NaAsSe3 in C2/m; HISS+SOC; calculated minimum direct energy gap 2.188 eV
SnZn₄Se₅ in Imm2, no. 44, -0.5% biaxial strain in the (001) plane; HSE06; calculated minimum direct energy gap 1.712 eV